DFT results

formula, space group, theory, remark, "E_mix (ref. SrH2S2 and SrH2Se2, both P-3m1) [meV/atom]"
H2SSeSr, P3m1, CAM-B3LYP, doubtful: it includes the strain energy of another functional's geometry, 2.306